[r2SCAN+rVV10] ZrO2 in P42/nmc, no spin: density = 6.09 g/cm³, cohesive energy = 7.67 eV/atom; vs experiment: ZrO2 (phase not stated): cohesive energy 7.573 eV per atom (heats of formation); ZrO2 (tetragonal, P42/nmc): density 6.05 g/cm³ (ceramic, Y2O3-stabilised (Y-TZP))